At the HSE06 level, a (001) film of PbF2 (about 8 Å thick, with Sn for the outermost Pb) shows a calculated direct band gap of 5.186 eV. At the SevenNet-0 (machine-learned potential) level, the (10-10) surface of hexagonal SiGe [P63mc] (6.8 Å film with H-terminated surfaces) shows a γ (relative to bulk and molecular H2) of 0.046 J m⁻². At the PBE level, the (110) surface of half-Heusler NiScSb (film 8.5 angstroms in thickness) (remark: doubtful: it includes the strain energy of another functional's geometry) shows a surface energy of 1.4 J m⁻². According to PBE, the (0001) surface of rhombohedral Ag [R-3m] (film 14.6 angstroms in thickness) has a surface energy of 0.8 J m⁻². Experiment gives Ag (Fm-3m) a mean surface energy of 1.12 J/m² (at the melting point). According to r2SCAN, the (100) surface of orthorhombic TiWO4 [Imm2] (film 4.0 angstroms in thickness) has an E_vac − E_VBM of 4.6 eV. According to PBE, the (11-20) surface of rhombohedral In4NP2As [R3m] (film 8.2 angstroms in thickness) has a calculated band gap of 0.7 eV. According to vdW-DF-C09, a neutral W-on-Te antisite (site 6 of 8) in WMoTe4 [Pm] (24-atom cell, from the pure elements) (remark: doubtful: it includes the strain energy of another functional's geometry) has a formation enthalpy of 4.0 eV. At the PBEsol level, rhombohedral AlSc2InO6 [R3] shows an E_f of -3.0 eV per atom. At the PET-OMat-S+D3(BJ) (machine-learned potential) level, triclinic Cs2Ge2I2ClBr3 [P1] shows a G_VRH of 7.66 GPa, a Hill-averaged Young's modulus of 19.19 GPa, a highest Gamma-point phonon wavenumber of the calculated cell of 245.2 cm⁻¹ and an energy of mixing ΔE_mix (reference states: Cs2Ge2Cl3Br3 and Cs2Ge2I3Br3, both in space group Cm) of 2.907 meV per atom. According to PBE+rVV10L, the (100) surface of Ca2SnO4 [Pbam] (8.6 Å film) (remark: doubtful: it includes the strain energy of another functional's geometry) has a surface energy of 1.7 J m⁻². According to PBE, tetragonal Ru2YSi2 [I4/mmm] has a D(E) averaged from about 0.4 eV below to about 0.4 eV above E_F of 0.487 states/eV per atom. At the PBE+D3 level, the (100) surface of tetragonal CuLaSb2 [P4/nmm] (film 8.7 angstroms in thickness) (remark: doubtful: it includes the strain energy of another functional's geometry) shows a surface energy of 1.1 J m⁻².